Computed values

At the PET-OMAD-S (machine-learned potential) level, Hf3CuC in Cmcm shows a mean atomic volume of 16 Å³/atom.
According to DFT (PBEsol), CsRbPdSe2 in C2/m has a CBM effective mass of 0.74 m0.